{"compound": "Ba₂Mg(PO₄)₂", "space_group": "P2₁/c, no. 14", "method": "hybrid DFT (HSE06)", "calculated electronic band gap [eV]": 6.50}
{"compound": "6H-silicon carbide", "space_group": "P6₃mc, no. 186", "method": "DD-r²SCANH", "calculated electronic band gap [eV]": 3.27, "experiment": "band gap 3.0 eV (6H, 298 K)"}
{"compound": "Sc₁₆Ge₁₅O₅₀(CO₆)", "space_group": "R-3m, no. 166", "method": "hybrid DFT (HSE06)", "calculated electronic band gap [eV]": 4.96}
{"compound": "Mg₂Te₃O₈", "space_group": "C2/c, no. 15", "method": "HSE06+D3", "calculated electronic band gap [eV]": 4.72}
{"compound": "LiCu₇Ga₈O₁₆", "space_group": "C2/m, no. 12", "method": "r²SCANh", "calculated electronic band gap [eV]": 2.30}
{"compound": "BiAsSe3", "space_group": "R3m", "method": "hybrid DFT (HSE06)", "calculated electronic band gap [eV]": 0.82}
{"compound": "Co₇SnSi₁₆", "space_group": "Fm-3m, no. 225", "method": "DFT (r2SCAN)", "calculated electronic band gap [eV]": 0.00}
{"compound": "Bi8Ge7RuTe20", "space_group": "Cm", "method": "hybrid DFT (HSE06)", "calculated electronic band gap [eV]": 0.81}